DFT results

Compound, Space group, Case, Method, Remark, Result
a-SiO2 terminated by OH at an areal density of 4.1 nm⁻², -, "band of the symmetric C-H stretch of CH3 bonded to C (2 modes per cell) at the reacting site after the step O-H* + SiMe3(NEt2) → O-SiMe2(NEt2)* + CH4, 1.5 nm² cell", r2SCAN+rVV10, "such values missed their lab check in r2SCAN+rVV10; one small patch, and a learned potential made the glass; the product may have lower forms", harmonic band position averaged over modes with intensities as weights 3025 cm^-1; ν_anh (Morse estimate) 2897 cm^-1; harmonic frequency with H replaced by D 2174 cm^-1
adsorbate-free Ir(111), -, "band of the Mo-O stretch of O bonded to Ir and Mo (one mode per cell) at the reacting site after the step MoO2Cl2 → MoOCl2* + O*, 1.0 nm² cell", GGA-PBEsol, such values missed their lab check in r2SCAN+rVV10; the product may have lower forms, harm. freq. 818 cm^-1
wurtzite gallium(III) nitride, -, "S at the N position paired with a F interstitial defect, charge 0, Cs symmetry, local vibrational mode: the 2nd highest of 7, mostly of atoms other than the defect's F", r²SCAN, may lie within the host's longitudinal optical band, harm. freq. 780 cm^-1
Ru(0001) covered by a quarter monolayer of hcp-hollow O in a (2×2) structure, -, "band of the C-C stretch of CH bonded to two C and Pt (mixed with the bend of CH bonded to two C and Pt; C-C stretch of CH2 bonded to C and Ru; the 4th highest in wavenumber of 4 such; one mode per cell) at the reacting site after the step Pt(MeCp)Me3 → C9H15Pt* + H* (Pt(MeCp)Me3 dissociates at a C-H bond of the ring's methyl), 1.0 nm² cell", rev-vdW-DF2, such values missed their lab check in r2SCAN+rVV10; the product may have lower forms, harm. freq. 1209 cm^-1
β-phase Si3N4 (0001) surface with areal densities of 6.0 NH2/nm² and 6.0 NH/nm², -, "band of the Si-N stretch of NH2 bonded to Si (mixed with the motion of the slab's own bonds; 2 modes per cell) at the reacting site after the step N-H* + RuCp2 → N-Ru(C5H5)* + CpH, 1.5 nm² cell", r2SCAN+rVV10, such values missed their lab check in r2SCAN+rVV10; the product may have lower forms, harmonic band position averaged over modes with intensities as weights 862 cm^-1; harmonic frequency with H replaced by D 815 cm^-1
H-passivated Si0.5Ge0.5(100)-2×1 surface with one H atom per dimer atom, -, "band of the umbrella of CH3 bonded to N (3 modes per cell) at the reacting site after the step Si-H* + Hf(NEtMe)4 → Si-Hf(NEtMe)3* + HNEtMe, 1.2 nm² cell", r2SCAN+rVV10, one random arrangement of the alloy; the product may have lower forms, harmonic band position averaged over modes with intensities as weights 1437 cm^-1; harmonic frequency with H replaced by D 1093 cm^-1
adsorbate-free Rh(111), -, "band of the in-plane vibration of H bonded to three Rh (the lower in wavenumber of 2 such; one mode per cell) at the reacting site before the step Et* + H* → C2H6 (earlier: C2H6 dissociates at a bond to H), 1.0 nm² cell", r2SCAN+rVV10, such values missed their lab check in r2SCAN+rVV10, harm. freq. 742 cm^-1; harmonic frequency with H replaced by D 525 cm^-1
AlN(10-10) surface with each top-layer Al capped by one NH2 and each top-layer N by one H, -, "band of the rock of NH2 bonded to Al (the lower in wavenumber of 2 such; 2 modes per cell) at the reacting site after the step N-H* + HfCl4 → N-HfCl3* + HCl, 0.9 nm² cell", rev-vdW-DF2, "the product may have lower forms; less sure, as it couples to atoms that were held", harmonic band position averaged over modes with intensities as weights 678 cm^-1
2H-WSe2, P63/mmc, "N on Se's site next to a vacancy of Se, 2H polytype, at the measured lattice, charge -1, C1 symmetry, local vibrational mode: the 3rd highest of 4", RPBE, the ground state's spin is unsure, harm. freq. 520 cm^-1
ZB gallium(III) arsenide, -, "C interstitial defect, charge 0, Cs but nearly C2v symmetry, local vibrational mode: the highest of 2, mainly a stretch of As-C", RPBE at r2SCAN's lattice, the ground state's spin is unsure, vibrational wavenumber in the harmonic approximation using a cell with 64 sites and a single k point 788 cm^-1
bare Mo(110), -, "band of the wag of CH2 bonded to C and two Mo (mixed with the wag of CH2 bonded to C and three Mo; one mode per cell) at the reacting site after the step Et* → CH2=CH2* + H* (earlier: Et is adsorbed alone), 1.1 nm² cell", GGA-PBEsol, such values missed their lab check in r2SCAN+rVV10; the product may have lower forms, harm. freq. 1000 cm^-1
cubic Y2O3, Ia-3, "N on O's site next to N on O's site, charge +4, C1 symmetry, local vibrational mode: the only one, mainly a stretch of N-N", RPBE at r2SCAN's lattice, "its lab check passed, but had no case like this", harm. freq. 2064 cm^-1
"Si(100)-(2×1), with one H on each dimer atom", -, "band of the rock of CH3 bonded to C (the 2nd highest in wavenumber of 5 such; 4 modes per cell) at the reacting site after the step Si-H* + Mo(NtBu)2(NMe2)2 → Si-Mo(NtBu)2(NMe2)* + HNMe2, 1.2 nm² cell", GGA-PBEsol, the product may have lower forms, harmonic band position averaged over modes with intensities as weights 995 cm^-1
theta-aluminium oxide, -, "Si at the Al position paired with a H interstitial defect, charge 0, C1 symmetry, local vibrational mode: the 2nd highest of 3", PBEsol at r2SCAN's lattice, -, harm. freq. 1676 cm^-1
a-HfO2 terminated by OH at an areal density of 6.7 nm⁻², -, "band of the bend of OH bonded to two Hf (mixed with the Hf-O stretch of OH bonded to two Hf; the 4th highest in wavenumber of 4 such; one mode per cell) at the reacting site after the step O-H* + HfCl4 → O-HfCl3* + HCl, 1.2 nm² cell", GGA-PBEsol, "such values missed their lab check in r2SCAN+rVV10; one small patch, and a learned potential made the glass; the product may have lower forms", harm. freq. 481 cm^-1
4H-silicon carbide, -, "Mg at the Si position paired with vanadium at the Si position, 4H polytype, charge -1, Cs symmetry, local vibrational mode: the highest of 5, mostly of atoms other than the defect's Mg", RPBE at r2SCAN's lattice, the structure may be metastable in r2SCAN; may lie within the host's longitudinal optical band, harm. freq. 958 cm^-1